Calculations on iridium substituting for germanium in Ti5Ge3 (P63/mcm, no. 193) (1 in 12) with r²SCAN-L yield a DOS near EF (about ±0.4 eV) of 0.815 states/eV per atom. With r²SCAN, we obtain for Cu2ZnIn2Se4S (Cm) (remark: doubtful: the gap is so narrow that the bands may be crossed or inverted) a calculated Eg of 0.1 eV. With DFT-LDA, we obtain for L12 FePt3 (Pm-3m, no. 221) a magnetization M of 1.0 μ_B/atom. As measured, FePt3 (disordered, Fm-3m) has a saturation moment per atom of 1 μB (disordered by plastic deformation, 24.9 at.% Fe). With r²SCAN, we obtain for tungsten substituting for niobium (12-fold site) in Nb5As4 (I4/m, no. 87) (1 in 15) an energy of substitution of 0.6 eV. With HSE, we obtain for a neutral Mo-on-Ta antisite in TaNbMoRh (F-43m) (32-atom cell, from the pure elements) (remark: doubtful: it includes the strain energy of another functional's geometry) a defect formation enthalpy ΔHf of 1.1 eV. With MACE-MPA-0 (machine-learned potential), we obtain for the (11-20) surface of HgAlSCl (P3m1) (5.4 Å film) a surface energy per unit area of 0.1 J m-2. Calculations on Zn5S2SeTe2 (I-4m2, no. 119) with GGA-PBEsol yield a lowest zone-centre optic mode frequency (negative when imaginary) of 43.87 cm-1. With HSE, we obtain for cadmium substituting for indium (site 2 of 5) in In5GaP3As3 (Pm, no. 6) (1 in 10) a calculated largest energy gap near the Fermi level of 0.566 eV and a calculated highest occupied to lowest unoccupied eigenvalue gap of 0.000 eV. With GGA-PBEsol, we obtain for the (110) surface of MgAu8Ga2 (C2/m) (7.7 Å film) a surface energy per unit area of 1.1 J m-2. Calculations on CuC4NH3I (P-1, no. 2) with DFT-LDA (remark: doubtful) yield a directional harmonic mean hole mass ⟨1/mh*⟩⁻¹ of 2.350 m₀. Calculations on Cu substituting for Mg (14-fold site) in Mg2Au4AgZn (P4/mmm) (1 in 8) with SevenNet-0 (machine-learned potential) yield an energy of substitution of 1.4 eV. Calculations on a neutral missing mercury atom in HgMnO3 (R-3, no. 148) (40-atom cell, from the pure elements) with HSE (remark: doubtful: it includes the strain energy of another functional's geometry) yield a defect formation enthalpy ΔHf of 3.6 eV.